Computed values

According to r²SCAN+rVV10, Ba$_6$RhN [C2/m] has an elastic constant C$_{11}$ of 33.2 GPa, an elastic constant C$_{12}$ of 6.8 GPa, an elastic constant C$_{13}$ of 14.1 GPa, an elastic constant C$_{22}$ of 17.7 GPa, an elastic constant C$_{23}$ of 5.2 GPa and an elastic constant C$_{33}$ of 35.0 GPa.

According to r2SCAN, Ba$_2$WMoO$_8$ [I$\bar{4}$] has an elastic constant C$_{11}$ of 98.3 GPa, an elastic constant C$_{12}$ of 56.8 GPa, an elastic constant C$_{13}$ of 44.8 GPa, an elastic constant C$_{33}$ of 85.9 GPa, an elastic constant C$_{44}$ of 28.5 GPa and an elastic constant C$_{66}$ of 34.9 GPa.

According to r2SCAN, La2MgRu2 [C2/c] has an elastic constant C$_{44}$ of 30.6 GPa, an elastic constant C$_{55}$ of 28.0 GPa, an elastic constant C$_{66}$ of 35.5 GPa, an elastic constant C$_{15}$ of -16.3 GPa, an elastic constant C$_{25}$ of -0.9 GPa and an elastic constant C$_{35}$ of 0.5 GPa.

According to r²SCAN+rVV10, BiSbS3 [Pnma] has an elastic constant C$_{44}$ of 34.7 GPa, an elastic constant C$_{55}$ of 19.2 GPa and an elastic constant C$_{66}$ of 8.7 GPa.

According to r2SCAN, Sr$_2$NiRuGa$_6$ [C2/m] has an elastic constant C$_{46}$ of -27.0 GPa.

According to r2SCAN, TiCu3Zn9 [C2/m] has an elastic constant C$_{11}$ of 163 GPa, an elastic constant C$_{12}$ of 70.6 GPa, an elastic constant C$_{13}$ of 77.4 GPa, an elastic constant C$_{22}$ of 182 GPa, an elastic constant C$_{23}$ of 94.7 GPa and an elastic constant C$_{33}$ of 173 GPa.

According to r2SCAN, Ta$_3$Ru$_5$B$_2$ [P4/mbm] has an elastic constant C$_{11}$ of 510 GPa, an elastic constant C$_{12}$ of 210 GPa, an elastic constant C$_{13}$ of 179 GPa, an elastic constant C$_{33}$ of 594 GPa, an elastic constant C$_{44}$ of 176 GPa and an elastic constant C$_{66}$ of 169 GPa.

At the r2SCAN level, Ca$_2$PdZn$_7$ [P$\bar{4}$m2] shows an elastic constant C$_{11}$ of 81.8 GPa, an elastic constant C$_{12}$ of 55.0 GPa, an elastic constant C$_{13}$ of 59.5 GPa, an elastic constant C$_{33}$ of 106 GPa, an elastic constant C$_{44}$ of 25.0 GPa and an elastic constant C$_{66}$ of 25.6 GPa.

At the r2SCAN level, Y$_2$CuAu [Amm2] shows an elastic constant C$_{44}$ of 2.1 GPa, an elastic constant C$_{55}$ of 27.7 GPa and an elastic constant C$_{66}$ of 39.8 GPa.

At the r2SCAN level, Sr$_2$MgIr$_4$Ga$_3$ [P$\bar{4}$m2] shows an elastic constant C$_{11}$ of 168 GPa, an elastic constant C$_{12}$ of 68.8 GPa, an elastic constant C$_{13}$ of 98.8 GPa, an elastic constant C$_{33}$ of 166 GPa, an elastic constant C$_{44}$ of 43.8 GPa and an elastic constant C$_{66}$ of 48.9 GPa.

At the r2SCAN level, YSiBO$_5$ [P3$_1$] shows an elastic constant C$_{15}$ of -2.4 GPa.

According to r2SCAN, KHoMo2O8 [Pbcn] has an elastic constant C$_{11}$ of 111 GPa, an elastic constant C$_{12}$ of 21.7 GPa, an elastic constant C$_{13}$ of 28.8 GPa, an elastic constant C$_{22}$ of 34.7 GPa, an elastic constant C$_{23}$ of 25.0 GPa and an elastic constant C$_{33}$ of 73.9 GPa.

According to r2SCAN, ZrV$_6$Ga$_6$ [Immm] has an elastic constant C$_{44}$ of 59.7 GPa, an elastic constant C$_{55}$ of 62.6 GPa and an elastic constant C$_{66}$ of 52.3 GPa.

According to r2SCAN, Ni$_9$Sn$_2$Ge [P4/mmm] has an elastic constant C$_{11}$ of 279 GPa, an elastic constant C$_{12}$ of 153 GPa, an elastic constant C$_{13}$ of 152 GPa, an elastic constant C$_{33}$ of 280 GPa, an elastic constant C$_{44}$ of 111 GPa and an elastic constant C$_{66}$ of 110 GPa.

According to r2SCAN, Y$_3$Sc [Imm2] has an elastic constant C$_{11}$ of 84.8 GPa, an elastic constant C$_{12}$ of 17.0 GPa, an elastic constant C$_{13}$ of 32.5 GPa, an elastic constant C$_{22}$ of 84.0 GPa, an elastic constant C$_{23}$ of 18.9 GPa and an elastic constant C$_{33}$ of 84.7 GPa.

At the r²SCAN+rVV10 level, C$_8$H$_5$KO$_4$ [Pca2$_1$] shows an elastic constant C$_{44}$ of 5.7 GPa, an elastic constant C$_{55}$ of 8.9 GPa and an elastic constant C$_{66}$ of 10.0 GPa.

According to r2SCAN, CaYNiS$_3$ [Cmcm] (remark: elastically unstable) has an elastic constant C$_{44}$ of -1.0 GPa, an elastic constant C$_{55}$ of 30.3 GPa and an elastic constant C$_{66}$ of 42.6 GPa.

According to r2SCAN, Y$_2$ZrNiCu$_2$Al$_3$ [Amm2] has an elastic constant C$_{44}$ of 52.4 GPa, an elastic constant C$_{55}$ of 63.4 GPa and an elastic constant C$_{66}$ of 80.3 GPa.

According to r2SCAN, V6ZnGa2 [P-1] has an elastic constant C$_{44}$ of 77.2 GPa, an elastic constant C$_{55}$ of 75.1 GPa, an elastic constant C$_{66}$ of 59.5 GPa, an elastic constant C$_{14}$ of 19.1 GPa, an elastic constant C$_{15}$ of -10.8 GPa and an elastic constant C$_{16}$ of -2.0 GPa.

At the r²SCAN+U level, Ni$_7$UO$_2$(BO$_4$)$_2$(BO$_3$)$_2$ [Pnnm] shows an elastic constant C$_{11}$ of 323 GPa, an elastic constant C$_{12}$ of 120 GPa, an elastic constant C$_{13}$ of 128 GPa, an elastic constant C$_{22}$ of 250 GPa, an elastic constant C$_{23}$ of 125 GPa and an elastic constant C$_{33}$ of 301 GPa.

At the r2SCAN level, Cr6AlGe [Pm-3] shows an elastic constant C$_{11}$ of 231 GPa, an elastic constant C$_{12}$ of 16.2 GPa and an elastic constant C$_{44}$ of 96.7 GPa.

According to r2SCAN, Sr3Cu3(PO4)4 [P21/c] has an elastic constant C$_{44}$ of 51.1 GPa, an elastic constant C$_{55}$ of 39.0 GPa, an elastic constant C$_{66}$ of 31.8 GPa, an elastic constant C$_{15}$ of 1.2 GPa, an elastic constant C$_{25}$ of 3.8 GPa and an elastic constant C$_{35}$ of -1.4 GPa.

At the r²SCAN+rVV10 level, Hg$_4$BeSe$_5$ [I$\bar{4}$] shows an elastic constant C$_{11}$ of 75.7 GPa, an elastic constant C$_{12}$ of 44.7 GPa, an elastic constant C$_{13}$ of 51.1 GPa, an elastic constant C$_{33}$ of 73.6 GPa, an elastic constant C$_{44}$ of 25.3 GPa and an elastic constant C$_{66}$ of 19.8 GPa.

At the r2SCAN level, CaLa$_2$HfO$_6$ [P2$_1$/c] shows an elastic constant C$_{46}$ of -3.6 GPa.